Simulation summary

| crystal | symmetry | case | functional | remark | result |
|---|---|---|---|---|---|
| Mg3BN3 | P63/mmc, No. 194 | -2% (0001) biaxial strain | r2SCAN | - | energy difference ΔE with respect to the unstrained lattice 7.929 meV per atom; ⟨σ∥⟩ (tension positive) -5.144 GPa |
| Al4P2AsSb | Amm2, No. 38 | -1.5% (001) biaxial strain | PET-OMAD-S (machine-learned potential) | - | energy difference ΔE with respect to the unstrained lattice 3.101 meV per atom; ⟨σ∥⟩ (tension positive) -1.470 GPa |
| RbKCaH4 | I4mm, No. 107 | sheared by +5.4% between the [001] and [100] axes | PBEsol | - | energy difference ΔE with respect to the unstrained lattice 2.089 meV per atom; τ 0.626 GPa |
| InBiTa2O8 | P-1 | -1.6% biaxial strain in the (001) plane | r2SCAN | - | energy difference ΔE with respect to the unstrained lattice 5.370 meV per atom; ⟨σ∥⟩ (tension positive) -4.277 GPa |
| LaScIn2O6 | R-3, No. 148 | +1.6% [11-20] uniaxial strain, lateral dimensions fixed | r²SCAN+rVV10 | - | energy difference ΔE with respect to the unstrained lattice 2.863 meV per atom; uniaxial stress (+ tensile, − compressive) 3.783 GPa |
| BN | Fmm2, No. 42 | biaxially strained by +2% in the (010) plane, cell otherwise fixed | rev-vdW-DF2 | doubtful: two programs disagree under rev-vdW-DF2 | energy difference ΔE with respect to the unstrained lattice 22.54 meV per atom |
| Na2Bi2O2SSe | P4mm, No. 99 | ε_[001] = +1.5%, uniaxial | BLYP | - | energy difference ΔE with respect to the unstrained lattice 0.887 meV per atom; uniaxial stress (+ tensile, − compressive) 1.038 GPa |
| Mg2Pd3Sb | P-3m1 | +1.2% biaxial strain in the (0001) plane | r²SCAN+SOC | doubtful | energy difference ΔE with respect to the unstrained lattice 3.215 meV per atom |
| WMoO6 | R3m, No. 160 | ε_[0001] = -1%, uniaxial | r2SCAN | - | energy difference ΔE with respect to the unstrained lattice 0.659 meV per atom; uniaxial stress (+ tensile, − compressive) -1.495 GPa |
| 3R-WSe2 | R3m, No. 160 | biaxially strained by +1% in the (0001) plane, cell otherwise fixed | optB88-vdW | - | energy difference ΔE with respect to the unstrained lattice 2.751 meV per atom; ⟨σ∥⟩ (tension positive) 1.995 GPa |
| CaZnP | C2/m, No. 12 | +3% [010] uniaxial strain, lateral dimensions fixed | LDA | - | energy difference ΔE with respect to the unstrained lattice 5.948 meV per atom; uniaxial stress (+ tensile, − compressive) 3.219 GPa |
| GeSi10C | P3m1 | +1.5% biaxial strain in the (11-20) plane | r2SCAN | - | energy difference ΔE with respect to the unstrained lattice 5.459 meV per atom; ⟨σ∥⟩ (tension positive) 3.142 GPa |
| InAl2N3 | I-4m2 | +3% uniaxial strain along [110], other dimensions held | PBEsol | - | energy difference ΔE with respect to the unstrained lattice 8.158 meV per atom; uniaxial stress (+ tensile, − compressive) 7.418 GPa |
| In4Bi | P-3m1 | +1.6% uniaxial strain along [1-100], other dimensions held | MACE-MPA-0 (machine-learned potential) | - | energy difference ΔE with respect to the unstrained lattice 0.930 meV per atom; uniaxial stress (+ tensile, − compressive) 0.640 GPa |
| BeAg2TiS4 | I-42m, No. 121 | ε_[100] = -3%, uniaxial | r2SCAN | - | energy difference ΔE with respect to the unstrained lattice 2.098 meV per atom; uniaxial stress (+ tensile, − compressive) -1.064 GPa |
| SnSi6C | P-42m, No. 111 | +2.4% (001) biaxial strain | PBEsol | - | energy difference ΔE with respect to the unstrained lattice 8.627 meV per atom; ⟨σ∥⟩ (tension positive) 2.870 GPa |
| Mg2PN3 | Cmc21 | +2% biaxial strain in the (100) plane | PBEsol | - | energy difference ΔE with respect to the unstrained lattice 7.535 meV per atom; ⟨σ∥⟩ (tension positive) 5.531 GPa |
| ScSb2Se2S2Br | C2/m, No. 12 | ε_[010] = -2%, uniaxial | rVV10 | - | energy difference ΔE with respect to the unstrained lattice 2.501 meV per atom; uniaxial stress (+ tensile, − compressive) -1.565 GPa |
| Au3Cu | Pm-3m | -2% biaxial strain in the (110) plane | r2SCAN | - | energy difference ΔE with respect to the unstrained lattice 6.138 meV per atom; ⟨σ∥⟩ (tension positive) -2.698 GPa |
| Cd2Hg3STe4 | Cm, No. 8 | ε_[010] = -1.6%, uniaxial | PBEsol | - | energy difference ΔE with respect to the unstrained lattice 1.082 meV per atom; uniaxial stress (+ tensile, − compressive) -0.669 GPa |
| CsKAg2ZrS4 | P2 | +2.4% biaxial strain in the (010) plane, other dimensions held | PBEsol | - | energy difference ΔE with respect to the unstrained lattice 5.712 meV per atom; ⟨σ∥⟩ (tension positive) 1.326 GPa |
| two-layer pseudowollastonite (CaSiO3) | C2/c, No. 15 | ε_[001] = -1.2%, uniaxial | PET-MAD-S 1.6+D3(BJ) (machine-learned potential) | - | energy difference ΔE with respect to the unstrained lattice 0.730 meV per atom; uniaxial stress (+ tensile, − compressive) -1.433 GPa |
| Ca3Sb2S4Te2 | R-3m, No. 166 | +1.5% (0001) biaxial strain | r²SCAN+D3(BJ) | - | energy difference ΔE with respect to the unstrained lattice 3.642 meV per atom; ⟨σ∥⟩ (tension positive) 1.464 GPa |
| MgZr3 | I4/mmm, No. 139 | biaxially strained by +1.5% in the (001) plane, cell otherwise fixed | PET-MAD-S 1.6 (machine-learned potential) | - | energy difference ΔE with respect to the unstrained lattice 5.355 meV per atom; ⟨σ∥⟩ (tension positive) 2.466 GPa |
| Mg2CdZnSe4 | Cm, No. 8 | -0.8% (001) biaxial strain | PBEsol | - | energy difference ΔE with respect to the unstrained lattice 0.687 meV per atom; ⟨σ∥⟩ (tension positive) -0.539 GPa |
| HfZr2Co3Zn3In3 | Imm2, No. 44 | +1.5% (001) biaxial strain | HSE06 | - | energy difference ΔE with respect to the unstrained lattice 2.187 meV per atom; ⟨σ∥⟩ (tension positive) 1.456 GPa |
| SrCaO2 | R-3m, No. 166 | -3% (11-20) biaxial strain | PET-OMat-S (machine-learned potential) | - | energy difference ΔE with respect to the unstrained lattice 18.61 meV per atom; ⟨σ∥⟩ (tension positive) -6.481 GPa |
| Na2PbCdCl6 | R3, No. 146 | ε_[1-100] = +1.5%, uniaxial | PBEsol | - | energy difference ΔE with respect to the unstrained lattice 0.408 meV per atom; uniaxial stress (+ tensile, − compressive) 0.335 GPa |
| Zn4AsPN6 | Cm | +2% biaxial strain in the (010) plane | r2SCAN | - | energy difference ΔE with respect to the unstrained lattice 9.595 meV per atom; ⟨σ∥⟩ (tension positive) 6.894 GPa |
| Mo3Cr | Immm | +2% biaxial strain in the (001) plane, other dimensions held | SevenNet-0 (machine-learned potential) | doubtful: it relaxed to a cell whose proportions differ from the given one's by over 8% | energy difference ΔE with respect to the unstrained lattice 17.08 meV per atom; ⟨σ∥⟩ (tension positive) 8.684 GPa |
| PbSe2 | Pa-3, No. 205 | -1.2% (111) biaxial strain | r2SCAN | - | energy difference ΔE with respect to the unstrained lattice 0.878 meV per atom; ⟨σ∥⟩ (tension positive) -0.373 GPa |
| CrB-type YGe | - | sheared by +3.6% between the [010] and [100] axes | SevenNet-0 (machine-learned potential) | - | energy difference ΔE with respect to the unstrained lattice 2.402 meV per atom; τ 0.932 GPa |